According to r2SCAN+D3(BJ), Bi2In2Sb2Te9 (Cm) has an a-axis lattice constant of 20.85 angstrom, a b-axis lattice constant of 4.306 angstrom, a c lattice constant of 14.22 angstrom, a mass density of 6.827 g/cm^3, an average nearest-neighbor distance ⟨d_NN⟩ of 2.989 angstrom and a lattice parameter β (conventional cell) of 129.0 deg.
According to DFT (r2SCAN), W5Nb2Ta3 (P2/m) has an a-axis lattice constant of 2.794 angstrom, a b-axis lattice constant of 4.543 angstrom, a c lattice constant of 13.23 angstrom, a mass density of 16.32 g/cm^3, an average nearest-neighbor distance ⟨d_NN⟩ of 2.781 angstrom and a lattice parameter β (conventional cell) of 93.58 deg.
According to hybrid DFT (HSE06), the point defect Cd_Zn in cubic zinc telluride (12.5% Cd) has an a-axis lattice constant of 6.199 angstrom, an average distance from the dopant site to its 4 nearest neighbors of 2.784 angstrom and a relative variation of the volume per atom of 2.643 %.
At the DFT (r2SCAN) level, Sc2PBi (R-3m) shows an a-axis lattice constant of 3.927 angstrom and a c lattice constant of 20.27 angstrom.
At the DFT (r2SCAN) level, W substituting for Ni in Ni2SiO4 (Fd-3m) (25% W) shows an a-axis lattice constant of 8.210 angstrom, an average distance from the dopant site to its 6 nearest neighbors of 2.124 angstrom and a relative variation of the volume per atom of 6.321 %.
According to DFT-PBEsol, MgMnRh2 (P4/mmm) has an a-axis lattice constant of 4.280 angstrom and a c lattice constant of 2.993 angstrom.
According to DFT (r2SCAN), Ca2Br3Cl (Pm) has an a-axis lattice constant of 6.512 angstrom, a b-axis lattice constant of 4.297 angstrom and a c lattice constant of 6.829 angstrom.
At the DFT (r2SCAN) level, LaCaSe2 (I4_1/amd) shows an a-axis lattice constant of 6.032 angstrom, a c lattice constant of 12.03 angstrom, a mass density of 5.112 g/cm^3, an average nearest-neighbor distance ⟨d_NN⟩ of 2.958 angstrom and a minimum atomic pair distance r_min of 2.939 angstrom.
According to DFT (r2SCAN), Ca2NiCuSn4 (Amm2) has an a-axis lattice constant of 4.430 angstrom, a b-axis lattice constant of 4.422 angstrom, a c lattice constant of 19.11 angstrom, a mass density of 6.009 g/cm^3, an average nearest-neighbor distance ⟨d_NN⟩ of 2.726 angstrom and a minimum atomic pair distance r_min of 2.477 angstrom.
According to DFT-PBEsol, Al2Ga3InSb6 (P2) has an a-axis lattice constant of 7.636 angstrom, a b-axis lattice constant of 3.194 angstrom and a c lattice constant of 11.74 angstrom.
At the r2SCAN+D3(BJ) level, NbTeBr3 (P2/c) shows an a-axis lattice constant of 6.672 angstrom, a b-axis lattice constant of 7.180 angstrom and a c lattice constant of 12.61 angstrom.
At the DFT-PBEsol level, the point defect Be_Ni in barium nickelate (BaNiO3) (P6_3mc) (1 in 6) shows an a-axis lattice constant of 5.602 angstrom, a c lattice constant of 4.711 angstrom and a relative variation of the volume per atom of -1.336 %.